Calculated properties

1. CClF3 (Cmc21, No. 36), pressurized to 3 GPa: MS0 computed energy gap 7.55 eV
2. MgAlInGeO6 (R3, No. 146), constrained to the MgAlInSnO6 lattice: HSE06 computed energy gap 4.18 eV
3. Ti3W3Al2C4 (P3m1), +0.8% uniaxial strain along [0001]: LAK computed energy gap 0.00 eV
4. CO2 (R-3c), at 1 GPa: DSH computed energy gap 12.06 eV